The (11-20) surface of SbBN2 (R3m) (4.3 Å film) was studied in PBEsol (remark: doubtful: the cells may differ in a second way, such as a distortion that only some of them made, so their differences needn't come from the stated change), where its calculated smallest direct gap equals 0.470 eV.

Within SCAN, B-site Ge (Ge_B) in calcite-type aluminum orthoborate (1 in 8) is found to have a net spin moment of the cell of 1 μB and a largest spin moment on one atom of 0.405 μB.

Within optB88-vdW, the orthorhombic calcium chloride(001) surface (#58) (6.2 Å film) is found to have an electron affinity of 1.64 eV.

Within PBE, the NbTaC2(11-20) surface (#187) (5.6 Å film) is found to have a work function of 4.03 eV.